Computed values

When Sn₂HfGeO₈ (space group Pmmm) is calculated with DFT-PBE, the mean electron effective mass is 0.24 m_e. When Mg₂GaAlIn₂O₈ (space group Pm) is calculated with DFT (LDA), the mean electron effective mass is 0.25 m_e. When Cu4Zn2HfTiSe8 (space group C2) is calculated with DFT-PBE, the mean electron effective mass is 0.80 m_e. We ran r²SCAN+D3(BJ) on a freestanding sheet of Ga₄Se₃S (space group Cm) (2 layers) (remark: doubtful) and found that its mean electron effective mass is 0.33 m_e. When a freestanding sheet of H₄SnN₂F₂ (space group C2/m) (2 layers) is calculated with r²SCAN+D3(BJ), the mean electron effective mass is 0.42 m_e. When Sn₃Mg₂Ge₃O₈ (space group Pm) is calculated with WC, the mean electron effective mass is 0.40 m_e. When GaAlB₂N₄ (space group Amm2) is calculated with DFT-PBE, the mean electron effective mass is 0.51 m_e. When TaVP2O10 (space group Cm) is calculated with PBE+U (remark: doubtful), the mean electron effective mass is 3.54 m_e. We ran rev-vdW-DF2 on a sheet of ZrSSe (space group P3m1) (1 layer) and found that its mean electron effective mass is 0.41 m_e. We ran DFT (LDA) on SnWO5 (space group Pmc21) and found that its mean electron effective mass is 0.39 m_e. We ran GLLB-SC on a sheet of Sn3Ge5S4Se4 (space group Pm) (2 layers) and found that its mean electron effective mass is 0.34 m_e. When Zr₃PbO₈ (space group Cmmm) is calculated with DFT-PBEsol, the mean electron effective mass is 0.47 m_e.